tetragonal MoGeSi (space group P4/nmm) was studied in r2SCAN meta-GGA, where its bulk modulus K equals 194 GPa.

Within r2SCAN meta-GGA, orthorhombic LaRhGe (space group Pnma) is found to have a bulk modulus K of 100 GPa.

In experiments on YCrO3 (Pnma), the bulk modulus is 208 GPa (GdFeO3-type perovskite, isothermal, from high-pressure compression). perovskite YCrO<sub>3</sub> was studied in DFT (PBE), where its bulk modulus K equals 189 GPa.

Within r2SCAN meta-GGA, tetragonal CaY<sub>3</sub>Au<sub>6</sub> (space group P4/mmm) is found to have a bulk modulus K of 90 GPa.

tetragonal Zr<sub>6</sub>Co<sub>2</sub>Cu (space group I4/mcm) was studied in r2SCAN meta-GGA, where its bulk modulus K equals 115 GPa.

Within r2SCAN+U, trigonal VO<sub>2</sub>F (space group P3<sub>1</sub>) is found to have a bulk modulus K of 35 GPa.

hexagonal EuNb<sub>4</sub>S<sub>5</sub> (space group P-6m2) was studied in r2SCAN meta-GGA, where its bulk modulus K equals 134 GPa.

Within r2SCAN meta-GGA, orthorhombic CdP<sub>2</sub> is found to have a bulk modulus K of 62 GPa.

orthorhombic ReCoOs (space group Ama2) (spin polarisation off) was studied in r2SCAN meta-GGA, where its bulk modulus K equals 374 GPa.

Within DFT (PBE), tetragonal LaMn<sub>2</sub>Al<sub>2</sub>B (space group P4/mmm) (spin polarisation off) is found to have a bulk modulus K of 121 GPa.

ScPtGa2 (space group Cmcm) was studied in r2SCAN meta-GGA, where its bulk modulus K equals 130 GPa.

tetragonal CsBeVS<sub>4</sub> (space group I-4) was studied in r2SCAN+rVV10, where its bulk modulus K equals 21 GPa.

CeCo3B2 (cerium cobalt boride) (space group P6/mmm, hexagonal) was studied in DFT (PBE), where its bulk modulus K equals 211 GPa.

triclinic Li<sub>3</sub>SbO<sub>4</sub> (space group P-1) was studied in r2SCAN meta-GGA, where its bulk modulus K equals 64 GPa.

NbSb (space group P63/mmc) was studied in DFT (PBE), where its bulk modulus K equals 124 GPa.

orthorhombic LaAg<sub>2</sub> (space group Imma) was studied in r2SCAN meta-GGA, where its bulk modulus K equals 61 GPa.